Calculated properties

Task: estimate the PBEsol (partly with r²SCAN force constants) + T-matrix and Boltzmann transport result for a Cr atom occupying an Al lattice site in alpha-aluminum oxide (space group #167) (defect conc. 1E20/cm³, zero charge, 3 unpaired e⁻) (remark: the same calculation in r2SCAN missed its lab check; leaves out scattering by the defect's spin or reorientation).
Answer: mean phonon-defect scattering rate τ⁻¹ at 2 THz from the mass perturbation VM alone 0.076 ns⁻¹, mean phonon-defect scattering rate τ⁻¹ at 3 THz from the mass perturbation VM alone 0.47 ns⁻¹, mean phonon-defect scattering rate τ⁻¹ at 4 THz from the mass perturbation VM alone 2.0 ns⁻¹, mean phonon-defect scattering rate τ⁻¹ at 6 THz from the mass perturbation VM alone 33 ns⁻¹, mean phonon-defect scattering rate τ⁻¹ at 8 THz from the mass perturbation VM alone 59 ns⁻¹ and mean phonon-defect scattering rate τ⁻¹ at 12 THz from the mass perturbation VM alone 28 ns⁻¹

Task: estimate the optB86b-vdW result for an antiparallel bilayer of HfSe2 on ZrSe2 in AbC BaC stacking (sites lettered from the bottom, anions in capitals, strained to a common lattice) (remark: not checked against measurements).
Answer: calculated bandgap 0.28 eV

Q: What does LAK on r²SCAN geometries give for an In atom (bonded to 5 O; 3.59 Å from the defect) at an O vacancy (charge +2; the missing O was bonded to 3 In and 1 Ga; nearest metals Ga at 1.6 Å, In at 2.1 Å, In at 2.5 Å, In at 2.8 Å and In at 3.3 Å) in amorphous mixed oxide of indium, gallium and zinc in the atomic proportions 4:1:1 (remark: such values missed their lab check, which had only other elements; a learned potential made the glass)?
A: The quadrupole coupling constant C_Q of ¹¹⁵In is 205 MHz.

Q: What does transition-state theory on rev-vdW-DF2//r²SCAN+rVV10 give for the reaction MoF6 → MoF5* + F* at a full inhibitor layer of (dimethylamino)trimethylsilane (bound by SiMe3(NMe2) + H* → SiC3H9* + C2H7N; 2.8 per nm²) on amorphous SiO2 with 4.1 OH per nm² (1.45 nm² cell, gas at 10 Pa) (remark: not checked against measurements; from a constrained structure, not a true saddle; includes a rearrangement of the surface; one patch of a glass that a learned potential made; the slab has a lower form; with estimated vibrations)?
A: The log10 of the forward rate constant from the adsorbed state (s⁻¹) at 400 °C is 3.4.

Q: What does HSE06 on r²SCAN+rVV10 geometries give for polar orthorhombic (Pca21) HfO2 with Al on 6.25% of the cation sites and compensating vacancies on 1.56% of the O sites, with the dopants filling adjacent cation planes in turn, normal to the polar phase's b axis (Pbcm-mediated uniform switching, O displaced through the metal planes, Hf30Al2O63 supercell, no external stress)?
A: The calculated bandgap (at the transition state) is 4.98 eV.

Q: What does ωB97M-V//r²SCAN+rVV10 give for MeOH adsorbed on a free monolayer of MoS2 (molecular adsorption, coverage 0.72 nm⁻²) (remark: not checked against measurements)?
A: The energy of adsorption, negative when adsorption is favorable is -0.26 eV.

Task: estimate the r²SCAN-D4//ωB97X-D3(BJ) result for the gas-phase ion-pair formation e⁻ + HfF4(NMe3) → HfF4⁻ + NMe3⁺ + e⁻ (remark: not checked against measurements).
Answer: thermochemical threshold at 0 K 8.23 eV

Task: estimate the rev-vdW-DF2 result for the elementary step B2* → 2 B* on NiAl(110) with mixed Al/Ni termination (remark: not checked against measurements; the surface itself rearranges).
Answer: ΔrE for separately adsorbed species 0.02 eV